Relaxed structures from a DFT study of the etch step HCl(g) → Cl (on 1 Ti) + H (on 1 O), with the surface's Ti-O parted (HCl splitting its H-Cl bond, starting over Ti and O) on bare anatase TiO2(001)

They can include metastable forms and reference structures, such as a clean host or a free molecule. Learned potentials proposed many of the starting structures, and made any amorphous part.

A slab (ClHO72Ti36), relaxed in r2SCAN+rVV10 with the first 54 atoms held:
110
Lattice="11.3252 0 0 0 11.3252 0 0 0 25" pbc="T T F"
O 3.769 2.027 6
O 7.544 2.027 6
O 11.319 2.027 6
O 3.769 5.802 6
O 7.544 5.802 6
O 11.319 5.802 6
O 3.769 9.577 6
O 7.544 9.577 6
O 11.319 9.577 6
Ti 3.769 3.681 6.552
Ti 7.544 3.681 6.552
Ti 11.319 3.681 6.552
Ti 3.769 7.456 6.552
Ti 7.544 7.456 6.552
Ti 11.319 7.456 6.552
Ti 3.769 11.231 6.552
Ti 7.544 11.231 6.552
Ti 11.319 11.231 6.552
O 1.882 0.134 6.915
O 5.657 0.134 6.915
O 9.432 0.134 6.915
O 1.882 3.909 6.915
O 5.657 3.909 6.915
O 9.432 3.909 6.915
O 1.882 7.684 6.915
O 5.657 7.684 6.915
O 9.432 7.684 6.915
O 3.769 3.637 8.476
O 7.544 3.637 8.476
O 11.319 3.637 8.476
O 3.769 7.412 8.476
O 7.544 7.412 8.476
O 11.319 7.412 8.476
O 3.769 11.187 8.476
O 7.544 11.187 8.476
O 11.319 11.187 8.476
Ti 1.881 3.761 8.87
Ti 5.657 3.761 8.87
Ti 9.432 3.761 8.87
Ti 1.881 7.536 8.87
Ti 5.657 7.536 8.87
Ti 9.432 7.536 8.87
Ti 1.881 11.311 8.87
Ti 5.657 11.311 8.87
Ti 9.432 11.311 8.87
O 1.881 1.839 9.29
O 5.657 1.839 9.29
O 9.432 1.839 9.29
O 1.881 5.614 9.29
O 5.657 5.614 9.29
O 9.432 5.614 9.29
O 1.881 9.389 9.29
O 5.657 9.389 9.29
O 9.432 9.389 9.29
O 1.933 7.503 10.85
O 9.385 7.503 10.85
O 1.893 3.729 10.855
O 5.66 3.718 10.859
O 9.425 3.729 10.855
O 5.66 7.507 10.862
O 1.812 11.285 10.872
O 5.659 11.282 10.863
O 9.507 11.285 10.872
Ti 1.922 5.637 11.24
Ti 9.396 5.639 11.24
Ti 1.846 1.854 11.281
Ti 5.659 1.873 11.295
Ti 9.472 1.857 11.282
Ti 5.659 5.653 11.265
Ti 1.839 9.408 11.288
Ti 5.66 9.43 11.295
Ti 9.481 9.411 11.288
O 11.321 5.645 11.589
O 3.752 1.756 11.693
O 7.567 1.756 11.693
O 11.322 1.94 11.701
O 3.787 5.519 11.653
O 7.531 5.519 11.654
O 11.322 9.238 11.67
O 3.76 9.333 11.682
O 7.558 9.333 11.682
O 1.89 5.732 13.184
O 9.428 5.732 13.185
O 5.659 5.758 13.231
O 1.842 9.475 13.244
O 5.659 9.519 13.247
O 9.476 9.476 13.244
O 1.832 1.955 13.277
O 5.659 1.975 13.25
O 9.487 1.955 13.278
Ti 11.322 5.724 13.469
Ti 3.757 1.757 13.603
Ti 7.561 1.758 13.603
Ti 3.778 5.541 13.587
Ti 7.54 5.541 13.587
Ti 3.753 9.301 13.591
Ti 7.565 9.301 13.591
Ti 11.322 2.327 13.704
Ti 11.321 9.074 13.75
O 3.75 0.092 14.117
O 7.568 0.093 14.118
O 3.758 3.884 14.13
O 7.558 3.883 14.13
O 3.76 7.63 14.116
O 7.559 7.63 14.115
O 11.322 4.012 14.161
O 11.321 7.361 14.257
O 11.32 9.913 15.3
H 11.322 10.846 15.586
Cl 0.003 1.517 15.832
